| compound | space group | system | method | remark | result |
|---|---|---|---|---|---|
| Si(111), with one OH on each top Si atom | - | reaction O-H* + SiMe3(NMe2) → O-SiMe3* + HNMe2 (first ligand exchange), 1.15 nm² cell | ωB97M-V//r²SCAN+rVV10 with a CCSD(T) cluster correction | not checked against measurements | adsorption energy before reaction (negative if bound) -0.72 eV; reaction energy (from the separated reactants to the separated products) -0.90 eV; reaction energy (from the separated reactants to the adsorbed products, before desorption) -1.31 eV; desorption energy of the gaseous product 0.42 eV |
| a free-standing (010) film of 6 cation layers cut from polar orthorhombic (Pca21) ZrO2 | - | polar axis c, with 2 × (O replaced by NH) on each face per 27 Å² cell | one-shot HSE06 on r²SCAN+rVV10 orbitals and geometries | not checked against measurements; sensitive to the arrangement of H; the k-mesh can miss a band edge | electron affinity (from the bulk band edge, mean of both faces) 1.33 eV |
| bare amorphous InGaZnO4 substrate | - | Zn atom (bonded to 2 C, and to O and Zn of the surface) of intact adsorbed ZnMe2, adsorbate coverage of 0.86 per nm² | r²SCAN on r²SCAN+rVV10 geometries | one small patch, and a learned potential made the glass; at best metastable, as a reacted form is lower | Bader charge of Zn (ground state) 0.93 e; Bader charge of Zn (with the core hole, counting its charge) 1.48 e; adsorbate's gain of Bader electrons with the core hole (which overstates the charge transfer) 0.21 |
| amorphous 2:2:1 indium-gallium-zinc oxide | - | Zn atom (neighbours O at 1.89, 1.92, 1.95 and 2.09 Å; nearest metal Ga at 2.91 Å; 2.39 Å from the defect) at interstitial H (charge +1; as a hydroxyl; nearest metals Zn at 2.4 Å, Zn at 2.6 Å, In at 2.7 Å, In at 2.7 Å and In at 2.8 Å) | HSE06 on r²SCAN geometries | such values missed their lab check; a learned potential made the glass | quadrupole coupling C_Q of ⁶⁷Zn 26.3 MHz; field-gradient asymmetry η 0.32 |
| AlN (wurtzite), Mg content 12.5% and Si content 12.5% of cation sites | - | zero stress, one Al36Mg6Si6N48 SQS supercell, coherent switching path through the planar layered-hexagonal structure | LDA | the same calculation in r2SCAN+rVV10 missed its lab check; real films switch at far lower fields | intrinsic coercive field from the path's steepest slope (forward) 28.0 MV/cm; intrinsic coercive field from the path's steepest slope (backward) 28.0 MV/cm |
| amorphous-phase Ga2O3 | - | Ga atom (bonded to 5 O; 2.92 Å from the defect) at interstitial H (charge +1; as a hydroxyl; nearest metals Ga at 2.3 Å, Ga at 2.6 Å, Ga at 2.7 Å, Ga at 2.8 Å and Ga at 2.9 Å) | LAK on r²SCAN geometries | such values missed their lab check; a learned potential made the glass; includes a lasting rearrangement of the glass | quadrupole coupling C_Q of ⁷¹Ga 19.5 MHz |
| quartz (silicon(IV) oxide) | #154 | silicon self-interstitial (Si_i), charge +3, spin 1/2, about C1 symmetry, nucleus: O with 2 Si at 1.60 to 1.64 Å, 3.02 Å from the atom with the most spin | HSE06 | this charge is never the stable one | principal ¹⁷O hyperfine value (smallest in size) -23.6 MHz; principal ¹⁷O hyperfine value (middle in size) -23.8 MHz; principal ¹⁷O hyperfine value (largest in size) -35.8 MHz; core-polarization part of the isotropic ¹⁷O hyperfine coupling 2.62 MHz |
| the reaction Mo(Cp)* + H* → Mo* + CpH* on Mo(110) | - | - | RPBE//rev-vdW-DF2 | the saddle is only one stage's, and another may be higher; the barrier may be far too high, as the path may not begin at the reactant's lowest pose; DFT didn't follow the whole path | activation barrier from the separately adsorbed reactants 0.80 eV |
| P63mc ZnO containing 1.2×10²¹ cm⁻³ of Sc_Zn substitutional defects (2.78% of Zn sites) | - | periodic dopants in the neutral charge state, lattice vectors of the r2SCAN-relaxed undoped host, spin-orbit effects omitted | TASK on r²SCAN geometries | not checked against measurements | Fermi level above the conduction band edge (undoped host with as many electrons in rigid bands) 1.139 eV; density of states at the Fermi level (undoped host with as many electrons in rigid bands) 2e+21 per eV per cm³ |
| monoclinic hafnium(IV) oxide | - | interstitial molybdenum atom (Mo_i), charge +3, spin 1/2, about C1 symmetry, nucleus: Mo with 7 O at 2.03 to 2.29 Å and 1 Hf at 2.50 Å, part of the defect and with the most spin | DD-PBE0 on HSE06 geometries | transition-metal guests' couplings missed their lab check; the orbital term is left out, and may be large | isotropic ⁹⁵Mo hyperfine coupling a 49.3 MHz; axial ⁹⁵Mo hyperfine coupling b (A∥ = a + 2b) -25.5 MHz |
| amorphous In-Zn oxide (In:Zn = 1:3) | - | O atom (bonded to 3 In and 1 Zn; 3.17 Å from the defect) at an O vacancy holding two H (charge 0; as two H on metals; the missing O was bonded to 3 In and 1 Zn; nearest metals In at 2.1 Å, Zn at 2.1 Å, In at 2.2 Å, In at 2.6 Å and Zn at 2.9 Å) | HSE06 on r²SCAN geometries | such values missed their lab check; a learned potential made the glass | quadrupole coupling C_Q of ¹⁷O -1.70 MHz |
| GaAs (F-43m) with S on 3.7% of the As sites (8.1×10²⁰ cm⁻³) | - | periodic array of neutral dopants, at the undoped r2SCAN lattice, no spin-orbit coupling | TASK on r²SCAN geometries | not checked against measurements | Fermi level above the conduction band edge (undoped host with as many electrons in rigid bands) 0.693 eV; density of states at the Fermi level (undoped host with as many electrons in rigid bands) 3.7e+21 per eV per cm³ |
| lone iron adatom on suspended monolayer 1H-MoS2 with one Mo and three of its coordinating S atoms missing, cut from the upper surface | - | adsorption from the upper side, 77 sheet atoms per supercell | HSE06+rVV10 on r²SCAN+rVV10 geometries | - | highest filled level relative to the vacuum (on the atom's side) -6.24 eV; lowest empty level relative to the vacuum (on the atom's side) -5.43 eV |
| gas-phase ion-pair formation e⁻ + Ti(OiPr) → Ti⁺ + OiPr⁻ + e⁻ | - | - | PBE0-D3(BJ)//ωB97X-D3(BJ) | not checked against measurements; a ground state's spin is unsure | thermochemical threshold energy at 0 K 8.99 eV |
| WO(CH3)F3(ads) → WOF3(ads) + CH3(ads) on W(110) | - | - | harmonic transition-state theory on optB88-vdW//rev-vdW-DF2 | the same calculation in rev-vdW-DF2 missed its lab check on barriers | log10 of the forward rate constant in s⁻¹ (200 °C) 7.4; log10 of the forward rate constant in s⁻¹ (300 °C) 8.4; log10 of the forward rate constant in s⁻¹ (400 °C) 9.2; log10 of the backward rate constant in s⁻¹ (300 °C, per site at unit coverages) -1.1 |
| thermal ALD of CuAl2 on Al-terminated θ-CuAl2(001) from Cu(hfac)(vtms), then AlCl3, then H2 | - | doses: 10 Pa for 2 s then 100 Pa for 10 s then 100 Pa for 10 s, with 5 s purges, hfac: hexafluoroacetylacetonate, vtms: vinyltrimethylsilane, SiC5H12 | a mean-field microkinetic model on r²SCAN+rVV10//rev-vdW-DF2 (worse than guessing on published processes) | this model missed its lab check; the model has no sink for the precursor's carbon, so any that stays limits growth; saturation is unsure, as dense layers rebuild the surface; no growth of CuAl2, with solid Al2O3 favoured; that may be false, as this functional puts deposition too far uphill; not yet steady | net Al growth per cycle (300 °C) 0.00 atoms/nm²; net Cu growth per cycle (300 °C) 0.00 atoms/nm² |